DFT results

When B1 AlN is calculated with HSE06 hybrid DFT, the theoretical largest spacing between adjacent energy levels near the Fermi level is 6.082 eV and the theoretical HOMO-LUMO gap is 6.082 eV. When AlN (2H, P63mc) is measured, the band gap is 6.2 eV (300 K).

When neutral antisite nickel on the copper sublattice (Ni(Cu)) in Ru2NiCuAl2 (P4mm) (24-atom cell, from the pure elements) is calculated with mBEEF (remark: doubtful: it includes the strain energy of another functional's geometry), the defect formation energy is -0.1 eV.

When neutral antisite silicon on the rhodium sublattice (Si(Rh)) (11-fold site) in NbRh5Si (P4/mmm) (28-atom cell) is calculated with r2SCAN meta-GGA, the mean radial displacement of the defect's first coordination shell (positive outward) is -0.027 Å and the largest atomic shift in the host crystal is 0.159 Å.

When MoZnInF6 (P312) is calculated with PBEsol+DMFT, the highest long-lived on-site d-electron moment in the paramagnetic (PM) phase is 2.873 μB and the largest instantaneous d-shell moment m_inst is 2.968 μB.

We ran r2SCAN meta-GGA on Co5Ga6 (Immm) and found that its average DOS within approximately ±0.4 eV of the Fermi level is 0.470 states/eV per atom.

We ran HISS on a (010) film of Ga2PAs (about 14 Å thick ({11-20} on the underlying hexagonal axes)) and found that its electron affinity χ is 4.2 eV.

When Te substituting for P (next to 4 Ga) in InGa3P4 (Amm2) (1 in 16) is calculated with MACE-MPA-0 (machine-learned potential), the substitution energy is -0.1 eV.

We ran PBEsol+DMFT on a tantalum atom occupying a vanadium lattice site (Ta(V)) (site 2 of 3) in V5S8 (C2/m) (1 in 10) and found that its highest long-lived on-site d-electron moment in the paramagnetic (PM) phase is 2.174 μB and its largest instantaneous d-shell moment m_inst is 2.534 μB.

We ran WC on Zn2Ag3 (C2/m) and found that its average DOS within approximately ±0.4 eV of the Fermi level is 0.252 states/eV per atom.

We ran r2SCAN meta-GGA on Ba2VSeS3 (P21) and found that its net magnetic moment μ is 0.1 μB per atom.

We ran PET-OMat-S (machine-learned potential) on a (100)-oriented surface of MoIr4Cu3Al4 (C2) (8.1 Å film) and found that its E_surf is 2.0 J/m2.

When a two-dimensional structure of Bi2SSe2 (R3m) (3 layers) is calculated with r²SCAN+D3(BJ), the hole conductivity effective mass (directional harmonic mean) is 3.775 m_0.